DFT results

MgNi4P2 in R-3m, (11-20) surface, 5.6 Å film / LDA (remark: doubtful: it includes the strain energy of another functional's geometry) / surface energy 1.69 J/m²
orthorhombic Ge1 Pt1 S1(100) surface in Pca2_1, orthorhombic, thickness t = 5.9 Å / HSE (remark: doubtful: it includes the strain energy of another functional's geometry) / surface energy 0.59 J/m²
hexagonal Cu1 Dy1 Si1(11-20) surface in P6_3/mmc, hexagonal, thickness t = 4.1 Å / MACE-MPA-0 (machine-learned potential) / surface energy 1.46 J/m²
BaCaZn in P4/mmm, (110) surface, 5.5 Å film / SOGGA (remark: doubtful: it includes the strain energy of another functional's geometry) / surface energy 0.50 J/m²
TiIr2 in Cmmm, (100) surface, 5.8 Å film / PET-MAD-S 1.6 (machine-learned potential) / surface energy 3.16 J/m²
tetragonal C3 Hf1 Ti2(110) surface in I4/mmm, tetragonal, thickness t = 13.3 Å / BEEF-vdW (remark: doubtful: it includes the strain energy of another functional's geometry) / surface energy 1.64 J/m²
trigonal Ag1 Cl6 Cs1 Sn1(11-20) surface in P312, trigonal, thickness t = 10.2 Å / GGA-PBEsol / surface energy 0.19 J/m²
cubic Cu1 Hf1 Mg1 Zn1(110) surface in F-43m, cubic, thickness t = 6.7 Å / HISS (remark: doubtful: it includes the strain energy of another functional's geometry) / surface energy 1.65 J/m²
monoclinic Ag5 Au1 Y6(001) surface in P2/m, monoclinic, thickness t = 15.2 Å / BEEF-vdW (remark: doubtful: it includes the strain energy of another functional's geometry) / surface energy 1.06 J/m²
trigonal Hg2 S1 Te2 Zn1(11-20) surface in P3m1, trigonal, thickness t = 4.4 Å / PET-MAD-S 1.6 (machine-learned potential) / surface energy 0.18 J/m²
LaCrF6 in Fm-3m, (001) surface, 4.2 Å film / PET-OMat-S (machine-learned potential) / surface energy 0.61 J/m²
PdNi2 in P-3m1, (10-10) surface, 6.7 Å film / r²SCAN / surface energy 1.85 J/m²
dittmarite-type KH2NiPO5(100) surface, thickness t = 5.5 Å / r²SCAN / surface energy 0.54 J/m²
trigonal Ga2 Mg1 Ni2 Y1(10-10) surface in P-3m1, trigonal, thickness t = 10.8 Å / SevenNet-l3i5 (machine-learned potential) / surface energy 1.28 J/m²
tetragonal Mo3 Ta1(101) surface in P4/nmm, tetragonal, thickness t = 9.2 Å / r²SCAN / surface energy 3.56 J/m²
monoclinic Ir1 Pd1 Si2(010) surface in P2_1/m, monoclinic, thickness t = 10.5 Å / PET-OMat-S (machine-learned potential) / surface energy 1.65 J/m²
tetragonal Cd1 Ge1 K2 Se4(001) surface in I-42m, tetragonal, thickness t = 16.9 Å / optPBE-vdW (remark: doubtful: it includes the strain energy of another functional's geometry) / surface energy 0.75 J/m²
RbClF in I4/mmm, (001) surface, 9.2 Å film / MS-PBEl (remark: doubtful: it includes the strain energy of another functional's geometry) / surface energy 0.12 J/m²
MgCuAs in P3m1, (11-20) surface, 8.2 Å film / HSE12s (remark: doubtful: it includes the strain energy of another functional's geometry) / surface energy 0.59 J/m²
orthorhombic Ga2 Sn1 Sr1 Zn1(100) surface in Imm2, orthorhombic, thickness t = 6.7 Å / HSE (remark: doubtful: it includes the strain energy of another functional's geometry) / surface energy 0.63 J/m²
tetragonal Ag1 Ca1 Sr1(110) surface in I4mm, tetragonal, thickness t = 10.7 Å / SCAN (remark: doubtful: it includes the strain energy of another functional's geometry) / surface energy 0.50 J/m²
orthorhombic Ge1 Hf1 O8 Si2(100) surface in Cmm2, orthorhombic, thickness t = 9.2 Å / r²SCAN / surface energy 1.20 J/m²
monoclinic CdC4N2H4Cl2(100) surface in C2/m, monoclinic, thickness t = 5.8 Å / LDA (remark: doubtful: it includes the strain energy of another functional's geometry) / surface energy 0.17 J/m²
tetragonal Sc1 Si1 Sm1(001) surface in I4/mmm, tetragonal, thickness t = 7.8 Å / GGA-PBEsol / surface energy 0.62 J/m²